InAlP2 in P-4m2, molybdenum substituting for indium, in the growth that favours it most, with chemical potentials relative to the elements of -1.16 eV for Mo and -0.5 eV for In; r2SCAN with HSE06 band edges (remark: not checked against measurements); defect formation enthalpy with the Fermi energy at midgap 2.76 eV
MgZnSe2 in P-4m2, antimony substituting for magnesium, an ordered alloy, with the pure elements as reservoirs; r2SCAN+rVV10 with HSE06 band edges (remark: not checked against measurements); defect formation enthalpy with the Fermi energy at midgap 3.79 eV; favoured charge state with the Fermi energy at the middle of the band gap 1 e
GaAl3P4 in P-43m, carbon substituting for phosphorus, an ordered alloy, with the pure elements as reservoirs; HSE (remark: not checked against measurements); defect formation enthalpy with the Fermi energy at midgap 2.37 eV; favoured charge state with the Fermi energy at the middle of the band gap -1 e; defect formation energy of the -1 charge state for E_F at the valence band edge 3.52 eV
alpha-MoTe2, lithium substituting for molybdenum, with the pure elements as reservoirs; r2SCAN+rVV10 with HSE06 band edges (remark: not checked against measurements); defect formation enthalpy with the Fermi energy at midgap 2.29 eV; favoured charge state with the Fermi energy at the middle of the band gap -1 e
Zn4SeS3 in P-43m, tungsten in an interstitial position, an ordered alloy, with the pure elements as reservoirs; rev-vdW-DF2 with HSE06 band edges (remark: a lower state may be missing; not checked against measurements); defect formation enthalpy with the Fermi energy at midgap 5.49 eV; favoured charge state with the Fermi energy at the middle of the band gap 2 e
InAl3As4 in P-43m, bismuth substituting for aluminum, an ordered alloy, with the pure elements as reservoirs; HSE (remark: not checked against measurements); defect formation enthalpy with the Fermi energy at midgap 2.66 eV; favoured charge state with the Fermi energy at the middle of the band gap 0.00 e; defect formation energy of the +2 charge state for E_F at the valence band edge 1.29 eV; defect formation energy of the +1 charge state for E_F at the valence band edge 1.73 eV; defect formation energy of the 0 charge state for E_F at the valence band edge 2.66 eV